DFT results

crystal; space group; theory; result; experiment
NdOsSi; No. 129; r2SCAN+rVV10; "density 9.79 g/cm³; energy above competing phases -32 meV/atom; states at Fermi level 0.66 per eV per atom"; -
Pt5Sn2; No. 123; r2SCAN; "density 16.37 g/cm³; energy above competing phases 34 meV/atom; cohesive energy 5.35 eV/atom; states at Fermi level 0.18 per eV per atom"; -
niobium digermanide; No. 180; r2SCAN+rVV10; "density 8.22 g/cm³; energy above competing phases -60 meV/atom; cohesive energy 5.33 eV/atom; states at Fermi level 0.47 per eV per atom"; density = 8.295 g/cm³ (CrSi2 type, X-ray density)
MgSb2O6; P321; r2SCAN+rVV10; "density 5.95 g/cm³; energy above competing phases 29 meV/atom; cohesive energy 4.72 eV/atom"; MgSb2O6 (byströmite, P42/mnm): density = 5.99 g/cm³ (calculated from X-ray cell)
CaCoSi; No. 129; r2SCAN+rVV10; "density 3.76 g/cm³; cohesive energy 4.48 eV/atom; states at Fermi level 0.482 per eV per atom"; -
Y4Ta3C7; No. 166; r2SCAN; "density 8.59 g/cm³; energy above competing phases 74 meV/atom; cohesive energy 7.22 eV/atom; states at Fermi level 0.22 per eV per atom"; -
K2ZrO2(O2); No. 63; r2SCAN; "density 3.35 g/cm³; energy above competing phases 61 meV/atom; cohesive energy 4.97 eV/atom"; -
Ta4Co2N; No. 227; r2SCAN; "density 14.75 g/cm³; energy above competing phases -33 meV/atom; cohesive energy 7.18 eV/atom; states at Fermi level 0.49 per eV per atom"; -
Fe3NiGe6; No. 116; r2SCAN; "density 7.78 g/cm³; energy above competing phases 187 meV/atom; cohesive energy 4.09 eV/atom; states at Fermi level 0.19 per eV per atom"; -
RbCl·H2O; No. 25; r2SCAN+rVV10; "density 2.30 g/cm³; energy above competing phases 34 meV/atom; cohesive energy 3.45 eV/atom"; -
Ni2Sn5; No. 164; r2SCAN; "density 7.31 g/cm³; energy above competing phases 74 meV/atom; cohesive energy 3.70 eV/atom; states at Fermi level 0.39 per eV per atom"; -
Ge7N8; Cm; r2SCAN+rVV10; "density 5.12 g/cm³; cohesive energy 4.47 eV/atom"; -
Ba2Zr6N9; No. 162; r2SCAN; "density 6.14 g/cm³; energy above competing phases 3 meV/atom; cohesive energy 6.48 eV/atom; states at Fermi level 0.12 per eV per atom"; -
AgMg2GaTe4; I-42m; r2SCAN+rVV10; "density 4.81 g/cm³; energy above competing phases 15 meV/atom; cohesive energy 3.13 eV/atom"; -
La5Au2Bi3Sb2; No. 164; r2SCAN+rVV10; "density 8.66 g/cm³; energy above competing phases 43 meV/atom; cohesive energy 4.67 eV/atom; states at Fermi level 0.45 per eV per atom"; -
Cs2HfTe3; No. 14; r2SCAN+rVV10; "density 5.63 g/cm³; energy above competing phases -22 meV/atom; cohesive energy 3.85 eV/atom"; -
chalcopyrite CuBSe2; -; r2SCAN; "density 5.71 g/cm³; energy above competing phases 42 meV/atom; cohesive energy 3.97 eV/atom"; -
NaAcCrTcO6; Cm; HSE06; "density 7.04 g/cm³; energy above competing phases 56 meV/atom"; -
Pb2HfO4; No. 135; r2SCAN; "density 8.64 g/cm³; energy above competing phases 16 meV/atom; cohesive energy 5.66 eV/atom"; -
In3Ga3As2Se6; P2; r2SCAN+rVV10; "density 5.21 g/cm³; energy above competing phases 33 meV/atom; cohesive energy 3.39 eV/atom"; -
Dy3CdO2(BH4)2Br4F; No. 143; r2SCAN+rVV10; density 5.46 g/cm³; -
alpha-phosphorus heptasulfide; -; r2SCAN+rVV10; "density 2.21 g/cm³; energy above competing phases -16 meV/atom; cohesive energy 3.47 eV/atom"; density = 2.19 g/cm³ (monoclinic, 290 K)
HfHgB; No. 164; r2SCAN; "density 13.80 g/cm³; cohesive energy 4.92 eV/atom; states at Fermi level 0.187 per eV per atom"; -
TaRu; No. 123; r2SCAN; "density 14.89 g/cm³; cohesive energy 7.48 eV/atom; states at Fermi level 0.919 per eV per atom"; density = 14.83 g/cm³ (L1_0)